1. In4NP2Sb [P3m1, trigonal], P3m1 site ordering, fraction of unlike pairs = 10%: rSCAN (remark: doubtful: it includes the strain energy of another functional's geometry) relative energy vs. the P3m1 ordering with 40% heteroatomic pairs -11.09 meV/atom
2. TaNb2SiC4 [P3m1, trigonal], P3m1 site ordering, fraction of unlike pairs = 10%: BEEF-vdW (remark: doubtful: it includes the strain energy of another functional's geometry) relative energy vs. the P3m1 ordering with 40% heteroatomic pairs 1.170 meV/atom
3. NbMoSi2C4 [P3m1, trigonal], P3m1 site ordering, fraction of unlike pairs = 20%: HSE06 (remark: doubtful: it includes the strain energy of another functional's geometry) relative energy vs. the P3m1 ordering with 40% heteroatomic pairs -108.5 meV/atom
4. ZrMoSi2C4 [P3m1, trigonal], P3m1 site ordering, fraction of unlike pairs = 10%: PET-MAD-S 1.6 (machine-learned potential) relative energy vs. the P3m1 ordering with 40% heteroatomic pairs -89.00 meV/atom
5. Hf2MoSiC4 [P3m1, trigonal], P3m1 site ordering, fraction of unlike pairs = 30%: HSE06 (remark: doubtful: it includes the strain energy of another functional's geometry) relative energy vs. the P3m1 ordering with 40% heteroatomic pairs 10.33 meV/atom